Within r2SCAN, K2Sn2Se3 (space group P2_13, #198) is found to have a r²SCAN fraction of the positive part of CTE(300 K) compensated by modes with γi < 0 of 0.00 %.